DFT results

| Compound | Space group | Case | Functional | Remark | Result |
|---|---|---|---|---|---|
| gaseous GaMeF | - | name: fluoro(methyl)gallium | ωB97X-D3(BJ) | - | zero-point energy 1.006 eV; lowest harmonic vibrational frequency 65 cm-1; highest ν_harm 3190 cm-1 |
| the reaction CH3N(CH)CH3* + O* → CH3N(C)CH3* + OH* on W(110) | - | - | rev-vdW-DF2 | - | length of the breaking C-H bond in the transition state 1.55 Å; d(H–O) at the transition state for the incipient bond 1.22 Å; transition-state imaginary-mode wavenumber with immobile slab atoms, sign dropped 1426 cm-1; total net Bader charge of the adsorbed species in the TS geometry -1.68 e; E_ZPE(TS) − E_ZPE(IS) -0.11 eV |
| interstitial O2 in amorphous InGaZnO_x (In:Ga:Zn = 3:1:1) | - | at a site beside a void where it rests at charge 0 as a triplet O2 molecule, with O bonded to In at 2.59 Å, and O bonded to no metal, Fermi level at the conduction band minimum, against O2 gas | r²SCAN | a learned potential made the glass; not checked against measurements, and a related check on crystals missed; without dispersion; one site in one model; includes a lasting rearrangement of the glass | formation energy at charge -1 0.44 eV |
| amorphous 2:1:1 indium-gallium-zinc oxide | - | In atom (bonded to 5 O at 2.11 to 2.18 Å), defect-free, quenched sample 4 | LAK on r²SCAN geometries | such values missed their lab check, which had only other elements; a learned potential made the glass | ¹¹⁵In quadrupolar coupling constant C_Q 266 MHz |
| alpha-Ti | P6_3/mmc, #194 | r2SCAN structure | PBEsol + Boltzmann transport with a constant relaxation time | the same calculation in r2SCAN missed its lab check on Hall coefficients for a constant mean free path; the lattice has imaginary phonons at 295 K in one or more functionals | normal Hall coefficient at 295 K (low field along a, negative for n-type conduction) -1.15 ×10⁻¹⁰ m³/C; initial slope dρ_H/dB of the ordinary Hall resistivity at 295 K for B ∥ c (negative if electron-like) 1.71 ×10⁻¹⁰ m³/C; direction-averaged initial slope dρ_H/dB of the ordinary Hall resistivity at 295 K (negative if electron-like) -0.201 ×10⁻¹⁰ m³/C |
| gas-phase dissociative electron attachment e⁻ + Mo(NtBu)Cl2 → Mo(NtBu)Cl + Cl⁻ | - | - | ωB97M-V//ωB97X-D3(BJ) | not checked against measurements | E_th (thermochemical, 0 K) 0.65 eV |
| CuAu-ordered Ga0.5Al0.5As | P-4m2, #115 | Ge_As center, an ordered alloy | DD-RSH-CAM | may be too deep; this method missed its lab check | (0/-1) charge transition level above the VBM 0.36 eV; (0/-1) charge transition level below the CBM 1.68 eV |
| a-In-Ga-O (cation ratio In:Ga = 1:2) | - | O atom (bonded to 2 In and 2 Ga at 1.87 to 2.41 Å), defect-free, quenched sample 2 | r²SCAN | such values missed their lab check; a learned potential made the glass | ¹⁷O quadrupolar coupling constant C_Q -2.40 MHz; electric field gradient asymmetry parameter 0.79 |